Simulation summary

| formula | symmetry | method | result |
|---|---|---|---|
| Tb2BiO2 | I4/mmm | r2SCAN | density of states at the Fermi energy including spin-orbit interaction 0.10 per eV per atom |
| Co3Zn5 | Fmmm | r2SCAN | heat of formation 0.00 eV atom⁻¹ |